First-principles data

compound & space group & system & functional & calculated band gap [eV] \\
\hline
ordered HgS0.5Se0.5(11-20) surface & P3m1, trigonal & film thickness 4.3 Å & PBE & 1.52 \\
W2GeSi3 & Amm2 & (010) surface, 9.1 Å film & LDA & 0.00 \\
ordered Hf0.5Zr0.5O2(110) surface & I4_1/a, tetragonal & film thickness 5.3 Å & LDA & 2.80 \\
Ca1 Li2 O4 Si1(100) surface & I-42m, tetragonal & film thickness 12.6 Å & HSE06@PBE & 5.64 \\